DFT results

## TiNb2AlC2 (P6_3/mmc)
optPBE-vdW results
formation energy: -0.74 eV/atom

## CaAuO2 (C2/m)
DFT-PBEsol results
volume: 13.8 Å³/atom